First-principles data

DFT (r2SCAN) run on ordered Sc2AsTe0.5Se0.5 (space group P2/m) finished: electronic density of states at the Fermi level N(EF) = 0.46 per eV per atom
DFT (r2SCAN) run on TlAg2RhF8 (space group P2/m) finished: avg. Bader charge (Tl) = 1.84 e, avg. Bader charge (Ag) = 0.86 e, avg. Bader charge (Rh) = 1.68 e, avg. Bader charge (F) = -0.66 e
hybrid DFT (HSE06) run on Y2NiCoO6 (space group R-3) finished: largest magnitude of the magnetisation integrated over one Ni-centred atomic sphere = 1.61 μ_B, largest magnitude of the magnetisation integrated over one Co-centred atomic sphere = 1.25 μ_B
DFT (r2SCAN) run on Sc5Mg2Ni2Au (space group P4/mbm) finished: 450 nm reflectance = 52 %, 550 nm reflectance = 49 %, 633 nm reflectance = 53 %, 650 nm reflectance = 54 %
DFT (r2SCAN) run on Ca2Ni4Ge3P (space group P4mm) finished: electric field gradient Vzz at P = 5.14 ×10²¹ V/m², electric field gradient asymmetry η at the phosphorus nucleus = 0.00
r2SCAN+rVV10 run on bismuth (space group I4/mmm) finished: real part of the relative permittivity at 633 nm = -17, imaginary part of the dielectric function at 633 nm = 9.2
DFT (r2SCAN) run on SrYPuO6 (space group P-31c) finished: net magnetization = 0.081 T
r2SCAN+rVV10 run on MgPu2Cl6 (space group C2/m) finished: spin splitting between the valence band edges = 4.15 eV, energy separation between the spin-up and spin-down conduction band minima = 0.99 eV
DFT (r2SCAN) run on Zr9Mo4Rh (space group P63/mmc) finished: atomic volume = 20.5 Å³/atom
DFT (r2SCAN) run on Y4Rh3Zn (space group P4/mmm) finished: 450 nm reflectance = 39 %, 550 nm reflectance = 39 %, 633 nm reflectance = 47 %, 650 nm reflectance = 50 %
DFT (r2SCAN) run on EuZnSn (space group Pnma) finished: logarithmic derivative of the magnetic moment with respect to volume = -0.03, modulus of hydrostatic compression = 49.7 GPa
DFT (r2SCAN) run on Sc2NiIrAl4 (space group Amm2) finished: ρλ along the worst axis = 19.3 ×10⁻¹⁶ Ω m²
DFT (r2SCAN) run on SrAg4Sb2 (space group R-3m) finished: shortest Ag–Sb distance = 2.81 Å, shortest Sr–Sb distance = 3.39 Å
DFT (r2SCAN) run on Sc2AgSi3 (space group Fmmm) finished: 450 nm reflectance = 49 %, 550 nm reflectance = 51 %, 633 nm reflectance = 53 %, 650 nm reflectance = 53 %
r2SCAN+rVV10 run on K2MgThTe4 (space group P2/m) finished: average electron effective mass = 0.76 m₀
DFT (r2SCAN) run on SmRhBi (space group Pnma) finished: ΔEf = -0.83 eV per atom
DFT (r2SCAN) run on SrCa2Au3 (space group P4/mmm) finished: ΔEf = -0.79 eV per atom
r2SCAN shifted to the HSE06 gap run on M-terbium tantalate finished: refractive index extrapolated to infinite wavelength = 2.04, high-frequency dielectric constant ε∞ = 4.16, optical constant n at 589 nm = 2.07, Δn (long-wavelength limit) = 0.088, double refraction for 589 nm light = 0.096, reciprocal dispersive power = 44
DFT (r2SCAN) run on LaSnB12 (space group Fm-3m) finished: bulk modulus B0 = 168 GPa
DFT (r2SCAN) run on LiYb(CN2)2 (space group Pbcn) finished: effective valence band density of states (300 K) = 3e+19 cm^-3, ΔE to next VB (same spin) = 0.02 eV, energy offset to the valence-band maximum of the other spin channel = 0.06 eV
DFT (r2SCAN) run on Y2PdO4 (space group Pbca) finished: n(Y 4d) per atom summed over filled states = 1.2, band center ε_4d − E_VBM of occupied Y states = -2.92 eV, n(Pd 4d) per atom summed over filled states = 8.6, band center ε_4d − E_VBM of occupied Pd states = -2.28 eV, n(O 2p) per atom summed over filled states = 4.9, band center ε_2p − E_VBM of occupied O states = -2.63 eV
r2SCAN+U run on MgMn6Nb4O18 (space group P3) finished: n(Mn 3d) per atom summed over filled states = 5.1, band center ε_3d − E_VBM of occupied Mn states = -3.08 eV, n(Nb 4d) per atom summed over filled states = 2.5, band center ε_4d − E_VBM of occupied Nb states = -5.03 eV, n(O 2p) per atom summed over filled states = 5.0, band center ε_2p − E_VBM of occupied O states = -3.89 eV
DFT (r2SCAN) run on VPd14Pt (space group P4/mmm) finished: n(V 3d) per atom summed over filled states = 3.6, centre of gravity of the occupied V 3d states with respect to the Fermi energy = -2.05 eV, n(Pd 4d) per atom summed over filled states = 9.3, centre of gravity of the occupied Pd 4d states with respect to the Fermi energy = -2.68 eV, n(Pt 5d) per atom summed over filled states = 8.9, centre of gravity of the occupied Pt 5d states with respect to the Fermi energy = -3.10 eV
DFT (r2SCAN) run on Bi3OsO7 (space group P21) finished: atomic volume = 14.4 Å³/atom